When magnesium cadmium zinc oxide (MgCdZn2O4) (Pm) (2 + 2 superlattice) is calculated with DFT (PBEsol), the mean interatomic distance between cadmium and its 4 nearest neighbouring atoms is 2.175 Å and the mean interatomic distance between magnesium and its 4 nearest neighbouring atoms is 1.999 Å.